DFT results

compound, symmetry, system, theory, remark, γ_surf [J m⁻²]
tetragonal ordered ZnTe0.5S0.5, "I-42d, no. 122", (103) face, DFT-r2SCAN, -, 0.51
trigonal SrMg2As2, "P-3m1, no. 164", (20-21) face, r²SCAN+rVV10, -, 0.86
monoclinic SiSb, "C2/m, no. 12", (20-1) face, r²SCAN+D4, -, 0.12
AgSn2Se3, Immm, (010) surface, r²SCAN+rVV10, -, 0.44
orthorhombic RbLuZnSe3, "Cmcm, no. 63", (011) face, DFT-r2SCAN, -, 0.41
ThMn6Ga2Sn4, P6/mmm, (0001) surface, DFT-r2SCAN, -, 0.93
orthorhombic Y2Mo3Ge4, "Pnma, no. 62", (011) face, DFT-r2SCAN, -, 1.58
monoclinic ZnSnSbAs, "Cc, no. 9", (31-1) face, r²SCAN+rVV10, -, 0.70
Cu2CdSiSe2S2, Pmn21, (110) surface, DFT-r2SCAN, -, 0.27
TlIn2GaTe4, I222, (011) surface, DFT-r2SCAN, may be polar, 0.38
kesterite Ag2ZnGeS4, I-4, (121) surface, r²SCAN+rVV10, -, 0.63
monoclinic Ta2O2(Se2O5)(SeO3)2, "Pc, no. 7", (100) face, r²SCAN+rVV10, -, 0.68
trigonal YAlTeO6, "P-31c, no. 163", (11-24) face, DFT-r2SCAN, -, 1.41
orthorhombic Cu3SeBr2, "Imm2, no. 44", (010) face, DFT-r2SCAN, -, 0.11
hexagonal Hf2ZnC, "P63/mmc, no. 194", (0001) face, DFT-r2SCAN, -, 1.71
orthorhombic Ti4GaC2, "Cmcm, no. 63", (023) face, r²SCAN+rVV10, -, 2.48